DFT results

When Cs2SiF6 in Fm-3m is calculated with HSE06 hybrid DFT, the calculated band gap is 9.33 eV.
We ran HSE06 hybrid DFT on RbGe3As3 in Pnma and found that its calculated band gap is 1.23 eV.
When MnO in I-4m2 is calculated with HSE06 hybrid DFT, the calculated band gap is 1.76 eV. As measured, MnO (Fm-3m) has a band gap of 3.7 eV.
When α-CsSb in P2_12_12_1 is calculated with r2SCAN meta-GGA, the calculated band gap is 0.81 eV. Measurements on it find a band gap of 0.8 eV.